Simulation summary

crystal & space group & system & theory & result \\
\hline
wurtzite GaN & P63mc & Al on Ga's site next to interstitial N, charge +1, Cs symmetry, local vibrational mode: the 4th highest of 6, shared by the defect's Al and N, in a phonon gap & r²SCAN & fraction of the mode's kinetic energy localized on the defect's N atom 0.32; modal KE fraction (N neighbor, 1.27 Å from defect N) 0.27; fraction of the mode's kinetic energy localized on the defect's Al atom 0.20; squared amplitude of the normalized mass-weighted eigenvector on a Ga atom 1.97 Å from the defect N 0.08; vibration angle of the defect's N atom with respect to the c-axis 80 ° \\
ordered Hf$_{0.5}$Zr$_{0.5}$O$_{2}$ & No. 7 & defect pair of oxygen-site nitrogen and zirconium-site aluminum (N$_{\mathrm{O}}$–Al$_{\mathrm{Zr}}$), polar orthorhombic phase, Hf and Zr in alternate (001) planes, charge +3, at a 3-fold site of O, C1 symmetry, local vibrational mode: the 2nd highest of 2, an asymmetric O-N-O stretch & r²SCAN & fraction of the mode's kinetic energy localized on the defect's N atom 0.59; mode kinetic energy fraction on O at 1.36 Å from the defect's N 0.21; mode kinetic energy fraction on O at 1.34 Å from the defect's N 0.14 \\